| compound | symmetry | system | theory | theoretical band gap [eV] |
|---|---|---|---|---|
| KFeAlH6 | P312 | using the KOsAlH6 cell parameters | TASK | 1.89 |
| Zn4Hg3Se3Te4 | R3m | biaxial ε∥ = -1%, (0001) plane | GGA-PBEsol | 0.00 |
| CuMn2InS4 | I-42m | - | r2SCANh | 2.24 |
| HfZr4N5 | I4/mmm | biaxial ε∥ = +0.75%, (110) plane | GGA-PBEsol | 0.00 |